Computed values

crystal; system; theory; remark; quadrupole coupling C_Q of ¹¹⁵In [MHz]; field-gradient asymmetry η
InGaZnO4 in a low-density amorphous state at 5.24 g/cm³; "In atom (bonded to 5 O; 3.88 Å from the defect) at interstitial H (charge +1; as a hydroxyl; nearest metals Zn at 2.4 Å, Zn at 2.5 Å, In at 2.7 Å, Ga at 3.5 Å and In at 3.6 Å)"; r2SCAN; "such values missed their lab check, which had only other elements; a learned potential made the glass"; 130; 0.43